Formula & Space group & Method & Volume at 300 K with vibrations by HSE06 [Å³ per atom] & Share of the positive part of the expansion at 300 K that modes with a negative Grüneisen parameter cancel, by HSE06 [%] \\
\hline
yttrium pentaphosphide (YP$_5$) & P2$_1$/m & first-order quasi-harmonic phonons in HSE06 (with r2SCAN's k-mesh correction) & 20.37 & 3 \\